Simulation summary

Compound	Space group	Functional	Elastic stiffness c44 [GPa]	νH	Isotropic aggregate VP [km/s]	Transverse sound velocity vt of the polycrystalline aggregate [km/s]	Elastic Debye temperature θD [K]
rhombohedral sodium niobate	#161	DFT-PBEsol	42.59	0.300	6.446	3.446	501.8